DFT results

Within DFT (PBEsol), Re diffusion along the Σ9 (221)[1-10] symmetric tilt grain boundary in fcc Ir (remark: the same calculation in r2SCAN missed its lab check) is found to have a migration barrier of the pair of substitutional Re and a vacancy on Ir sites (along [1-10]) of 2.00 eV, a migration barrier of the pair of substitutional Re and a vacancy on Ir sites (along [11-4]) of 2.00 eV, a migration barrier of the Re interstitial or interstitialcy (along [1-10]) of 1.81 eV and a migration barrier of the Re interstitial or interstitialcy (along [11-4]) of 2.17 eV.